Computed values

At the HSE06 ΔSCF on r2SCAN+rVV10 geometries level, a surface Sr atom (bonded to 8 O; 1.6 Å below the surface's top heavy atom; one of 8 alike) of hydroxylated tetragonal SrTiO3(001), SrO-ended, with 3.3 OH that bridge two Sr and 3.3 lattice OH per nm² (remark: its lab check passed, but had no case like this; the real surface's full reconstruction is left out; the surface is metastable, as it has a lower form) shows a Sr 3d5/2 core-level shift with respect to the substrate line of 0.62 eV.